DFT results

Formula  Symmetry  System  Method  Remark  Result
additional F atom in a-WN  -  in one cell, at the most stable site, with nearby atoms W 2.04, W 2.04, N 2.32, N 2.34 Å away, without zero-point energy  RPBE on rescaled r2SCAN geometries  not checked against measurements; a learned potential made the glass  solution energy at the most stable site (per atom, from F2 gas) -2.12 eV
(100) silicon with a 2×1 dimer reconstruction and every dimer atom singly H-terminated  -  etch step H2O2(g) → OH (on the site's neighbour Si) + OH (on the site's own Si), with the surface's Si-Si parted (the first reaction of H2O2 near the Si-O back bond of (*O)2(*SiH)SiH; O inserted in two of its back bonds), simulation box with 1.18 nm² in-plane area  HSE06-D3(BJ)//r2SCAN+rVV10  not checked against measurements  adsorption energy before reaction (negative if bound) -0.24 eV; reaction energy (from the separated reactants to the product) -5.84 eV
titanium disilicide  Fddd  S trapped at a vacancy of Ti, 4 Ti and 6 Si neighbouring S, after migration of one Si from its own sublattice to that of Ti, energy to create the vacancy included, S supplied by S<sub>2</sub> gas, Ti removed to a pure Ti reservoir  PBEsol on rescaled r2SCAN geometries  not checked against measurements  solution energy (without zero-point energy) 2.98 eV; solution energy (with zero-point energy from r2SCAN) 3.00 eV
MeOH adsorbed on 4H-SiC(0001), with one H on each top Si atom  -  non-dissociative adsorption, θ = 1.02 nm⁻²  ωB97M-V//r2SCAN+rVV10  not checked against measurements  adsorption energy (negative if bound) -0.19 eV
amorphous gallium-zinc oxide (1:2 Ga:Zn)  -  Zn atom (neighbours O at 1.89, 1.95 and 1.97 Å; nearest metal Ga at 2.55 Å; 5.38 Å from the defect) at an O vacancy holding one H (charge 0; as H on metal; the missing O was bonded to 2 Ga and 1 Zn; nearest metals Zn at 1.6 Å, Ga at 1.8 Å, Zn at 3.0 Å, Ga at 3.0 Å and Zn at 3.4 Å)  LAK on r2SCAN geometries  not checked against measurements; a learned potential made the glass; the isotropic part lacks core polarization; this form is never the stable one in HSE06  isotropic ⁶⁷Zn hyperfine coupling 191 MHz; principal ⁶⁷Zn hyperfine value (smallest in size) 176 MHz; principal ⁶⁷Zn hyperfine value (middle in size) 179 MHz; principal ⁶⁷Zn hyperfine value (largest in size) 218 MHz
Pca2₁ Hf<sub>0.5</sub>Zr<sub>0.5</sub>O<sub>2</sub>  -  (111) film, ε<sub>xx</sub> = ε<sub>yy</sub> = +3%, single SQS cell (Hf<sub>16</sub>Zr<sub>16</sub>O<sub>64</sub>)  r2SCAN+rVV10  not checked against measurements  lattice constant a 5.324 Å; lattice constant b 5.105 Å; lattice constant c 5.112 Å
ZrO<sub>2</sub> in the polar orthorhombic Pca2_1 structure with Nb replacing 12.5% of the cations and 3.12% of the cation sites left empty for charge compensation  -  zero external stress, single Zr<sub>27</sub>Nb<sub>4</sub>O<sub>64</sub> SQS cell, concerted ferroelectric switching by O migration across the cation layers via Pbcm  DFT-r2SCAN  not checked against measurements  switching barrier 144.8 meV per formula unit; energy of the reversed state relative to the start, with the dopants left in place 0.7 meV per formula unit; spontaneous polarization (half the charge switched along c) 69.3 μC/cm²
V_N defect in the interface region of SiO<sub>2</sub> on GaN(1-100)  -  1.8 Å deep in GaN, measured from interface 2, 4-fold coordinated by Ga  DFT-r2SCAN  one site in one model; not converged with the cell's size; the same calculation in HSE06 missed its lab check  effective correlation energy U (charge -1) 1.52 eV